Crystal	Space group	Theory	V/N [Å³/atom]
Ni7Zn4Te2	P4mm	r²SCAN	13.7